{"compound": "BaNb2O6", "space_group": "P4", "system": "(110) surface", "method": "DFT-r2SCAN", "remark": "may be polar", "surface energy σ [J/m2]": 1.12}